Simulation summary

| Crystal | Case | Theory | Remark | Result |
|---|---|---|---|---|
| an O vacancy with added 2 H near the interface of amorphous SiO2 on amorphous InGaZnO4 (model 2) | 5.7 Å into the amorphous SiO2 from interface 1 | HISS | one site in one model; a metastable level in HSE06; the passivant doesn't stay bonded at the defect; the same calculation in HSE06 missed its lab check | E(+2/0) − E_V, with E_V of amorphous InGaZnO₄ 1.72 eV |
| V_O + H near the interface of a-Al₂O₃ on a-InGaZnO₄ | a-Al₂O₃ side of interface 2, d = 2.0 Å | HSE06 hybrid DFT | one site in one model; one charge is only metastable; the passivant doesn't stay bonded at the defect; a nearby site is lower; a lower state of another sort isn't counted; includes a wider rearrangement of the stack; this method missed its lab check | E(+3/+2) − E_V, with E_V of amorphous InGaZnO₄ 4.20 eV; E(+3/+1) − E_V, with E_V of amorphous InGaZnO₄ 3.02 eV |
| W_Ga point defect close to the interface of amorphous HfO₂ on amorphous InGaZnO₄ | a-InGaZnO₄ side of interface 1, d = 2.8 Å | HISS | one site in one model; a metastable level in HSE06; the glass itself may hold the carrier; the same calculation in HSE06 missed its lab check | E(+3/+2) − E_V, with E_V of amorphous InGaZnO₄ 3.47 eV; E(+2/+1) − E_V, with E_V of amorphous InGaZnO₄ 3.04 eV |